We ran DD-RSH-CAM on triclinic InPSTe3 in P1 and found that its calculated band gap is 1.31 eV.